We ran PBEsol on Ag3Pt (I4/mmm, #139) and found that its density of states within about 0.2 eV of the Fermi energy is 0.300 states/eV per atom, its ⟨v_F⟩ is 8.963 10⁵ m/s, its Hill-averaged shear modulus G_H is 43.57 GPa, its Hill Young's modulus E_H is 119.4 GPa, its c11 is 188.7 GPa and its c12 is 130.2 GPa.
When Ga2CuPtCa (I-4m2, #119) is calculated with r2SCAN, the density of states within about 0.2 eV of the Fermi energy is 0.460 states/eV per atom.
We ran PBEsol on the (11-20) face of Hf2InC (hafnium indium carbide) (R3m, #160) (d_slab = 8.2 Å) and found that its density of states within about 0.2 eV of the Fermi energy is 0.666 states/eV per atom.
We ran PBEsol on GaZn2Co2 (P4/mbm, #127) and found that its density of states within about 0.2 eV of the Fermi energy is 0.437 states/eV per atom, its Hill-averaged shear modulus G_H is 61.86 GPa, its Hill Young's modulus E_H is 163.0 GPa, its c11 is 233.3 GPa, its c12 is 148.0 GPa and its c13 is 105.1 GPa.
When the (110) surface of SrCuGe (I41md) (12.1 Å film) is calculated with HSE06, the density of states within about 0.2 eV of the Fermi energy is 0.480 states/eV per atom.
When the (001) Ga6Mn5 surface (Immm, #71) (d_slab = 5.9 Å) is calculated with LDA+SOC, the density of states within about 0.2 eV of the Fermi energy is 0.817 states/eV per atom, the maximum local spin moment is 3.334 μ_B and the magnitude of the largest atomic orbital magnetic moment is 0.022 μ_B.
When the (110) La2Mg3Sr surface (P4/mmm, #123) (d_slab = 5.6 Å) is calculated with v2-sregTM (remark: doubtful), the density of states within about 0.2 eV of the Fermi energy is 0.799 states/eV per atom.
We ran optB88-vdW on In2RhLa (Cmcm, #63) and found that its density of states within about 0.2 eV of the Fermi energy is 0.459 states/eV per atom.
When a (001) film of NbScGe (thickness ≈ 7 Å, indices referred to the ordered cell) is calculated with HSE06, the density of states within about 0.2 eV of the Fermi energy is 0.562 states/eV per atom.
We ran PBEsol on the (001) D0a Ni3Nb surface (d_slab = 9.0 Å) and found that its density of states within about 0.2 eV of the Fermi energy is 0.686 states/eV per atom.
When the (001) Mo8W3Ta surface (Immm, #71) (d_slab = 14.2 Å) is calculated with r2SCAN+SOC, the density of states within about 0.2 eV of the Fermi energy is 0.688 states/eV per atom.
When the (100) CoRuLaB2 surface (I-4m2, #119) (d_slab = 5.6 Å) is calculated with BEEF-vdW, the density of states within about 0.2 eV of the Fermi energy is 0.640 states/eV per atom.
When the (010) CoMoGe4 surface (Pmc21, #26) (d_slab = 16.1 Å) is calculated with HSE06, the density of states within about 0.2 eV of the Fermi energy is 0.456 states/eV per atom.
When the (101) surface of Rh5Zn (P4/mmm) (7.8 Å film) is calculated with HSE12s, the density of states within about 0.2 eV of the Fermi energy is 0.751 states/eV per atom.
When the (001) YMg2 surface (I41/amd, #141) (d_slab = 6.9 Å) is calculated with r2SCAN+D3(BJ)-ATM+SOC, the density of states within about 0.2 eV of the Fermi energy is 0.766 states/eV per atom.
When the (10-10) surface of Hf3IrAl3Si2 (P-62m) (22.7 Å film) is calculated with r2SCAN+D3(BJ), the density of states within about 0.2 eV of the Fermi energy is 0.518 states/eV per atom.